{"compound": "uncovered (110) face of tungsten", "system": "surface W atom (bonded to 10 W, and to In of the adsorbate; level with the adsorbate-free surface's top heavy atom; one of 3 alike) beside reacted InCl3 (split into In (on W) and 3 × Cl (on W)), at a coverage of 0.88/nm²", "method": "RPBE ΔSCF on r2SCAN+rVV10 geometries", "remark": "its lab check passed, but had no case like this; other products may be lower", "W 4f7/2 core-level binding energy relative to EF (calibrated against one experimental peak) [eV]": 31.02, "ΔBE(W 4f7/2) vs. the substrate peak [eV]": -0.37}
{"compound": "hydroxylated (111)-oriented MgO slab with 13.1 bridged OH groups per nm²", "system": "W atom (bonded to 6 F, and to O of the surface) of intact adsorbed WF6, at a coverage of 1.09/nm²", "method": "r2SCAN ΔSCF on r2SCAN+rVV10 geometries", "remark": "its lab check passed, but had no case like this; its calibration, in a metal, may not carry over; at best metastable, as a reacted form is lower; a bond of the surface opens; less sure, as electrons probably drifted into a level that the hole pulls down; functionals disagree widely; less sure for a transition metal in a compound", "BE(W 4f7/2) relative to E_vac of the surface prior to adsorption (single-line experimental calibration) [eV]": 39.59}
{"compound": "hydroxylated alpha-phase Al2O3 (0001) with 15.3 × 10¹⁴ bridging OH groups per cm²", "system": "W atom (in a molecule with no bond to the surface; bonded to 4 N) of intact adsorbed W(NtBu)2(NMe2)2, at a coverage of 0.73/nm²", "method": "r2SCAN ΔSCF on r2SCAN+rVV10 geometries", "remark": "its lab check passed, but had no case like this; its calibration, in a metal, may not carry over; less sure for a transition metal in a compound", "BE(W 4f7/2) relative to E_vac of the surface prior to adsorption (single-line experimental calibration) [eV]": 37.55}